We ran HSE on a neutral antimony vacancy (VSb) in tetragonal In3SbSe2 (No. 139) (pure-element reservoirs, 30-atom supercell) (remark: doubtful: it includes the strain energy of another functional's geometry) and found that its E_form is 0.88 eV.